DFT results

| crystal | system | functional | remark | result |
|---|---|---|---|---|
| substrate-free ZrO₂ film 8 cation layers thick, cut parallel to the (-101) plane of the monoclinic P21/c crystal | NH groups replacing surface oxygen one for one, 1 per 35 Å² on each face | r²SCAN+rVV10 | not checked against measurements; sensitive to the arrangement of H; the k-mesh can miss a band edge | IP (average of both sides) 5.62 eV; χ (mean of both faces) 2.05 eV; calculated bandgap energy (counting any surface states) 3.6 eV |
| free-standing HfO₂ slab (parent phase: tetragonal P42/nmc, orientation: (110), cation layers: 6) | indices based on a 3.6 × 3.6 × 5.2 Å unit cell, +3% in-plane biaxial strain, no adsorbates, symmetry imposed | r²SCAN+rVV10 | the same calculation in HSE06 missed its lab check; keeps its phase only while its symmetry is held; the k-mesh can miss a band edge | IE from the bulk valence band edge (two-face mean) 7.98 eV |
| substrate-free Hf₀.₅Zr₀.₅O₂ film 3 cation layers thick, cut parallel to the (-101) plane of the monoclinic P21/c crystal | interleaved Hf and Zr atomic planes, adsorbate-free | HSE06 on r²SCAN+rVV10 geometries | not checked against measurements; the film left that phase as it relaxed, and what it became depends on the search; the k-mesh can miss a band edge | IP (average of both sides) 7.88 eV; χ (mean of both faces) 2.53 eV; calculated bandgap energy (counting any surface states) 5.4 eV |